Computed values

CaCu2O4 (space group Pmna) was studied in HSE06, where its lattice parameter a equals 5.253 Å, its b-axis length equals 3.990 Å and its c lattice constant equals 8.214 Å.
Sb substituting for W (site 2 of 4) in WSiC2 (space group R3m) (25% Sb) was studied in r2SCAN, where its lattice parameter a equals 3.154 Å, its average of the 4 shortest interatomic distances from the doping site equals 2.127 Å and its ΔV/V (per-atom volumes) equals 2.829 %.